Simulation summary

[a dielectric-dependent hybrid+SOC] SrxCa1−xTiO3 (x = 0.5)/Ba0.5Pb0.5Zr0.25Ti0.75O3 heterostructure grown on SrTiO3(001): VBM of Sr0.5Ca0.5TiO3 relative to Ba0.5Pb0.5Zr0.25Ti0.75O3 = -0.775 eV, calculated band gap Eg of Sr0.5Ca0.5TiO3 = 3.64 eV, calculated band gap Eg of Ba0.5Pb0.5Zr0.25Ti0.75O3 = 2.55 eV
[r2SCAN+rVV10] praseodymium hexaboride (111) [Pm-3m]/yttrium phosphate (110) [I41/amd] interface (remark: this method failed a lab check: work of separation): work of separation = 0.985 J m⁻²
[r2SCAN+rVV10 with HSE06 band edges] MgO2H2(0001) [P-3m1] with an aluminum arsenide (110) [F-43m] overlayer: VBM of AlAs relative to MgO2H2 = -0.0514 eV, CBM of AlAs relative to MgO2H2 = -4.61 eV
[r2SCAN] Ti3ZnN (Cmcm): mean atomic volume = 13.5 Å³ per atom
[r2SCAN] Be on Si(001): specific interfacial energy = 1.56 J m⁻²
[HSE06+SOC] In0.625Al0.1875Ga0.1875As/InP on InP(110): CBM of InP relative to In0.625Al0.1875Ga0.1875As = 0.135 eV, VBM of In0.625Al0.1875Ga0.1875As relative to InP = 0.384 eV, calculated band gap Eg of In0.625Al0.1875Ga0.1875As = 0.865 eV, calculated band gap Eg of InP = 1.38 eV
[r2SCAN+rVV10] NdPt2(111) [Fd-3m]/platinum(111) [Fm-3m] interface: work of separation = 4.27 J m⁻², shortest interatomic distance across the interface = 2.60 angstrom, ΔΦ (NdPt2 relative to Pt) = -2.19 eV
[r2SCAN+rVV10 with HSE06 band edges] lead iodide/palladium disulfide bilayer (remark: this method failed a lab check: barrier for holes): VBM of PdS2 relative to PbI2 = 0.608 eV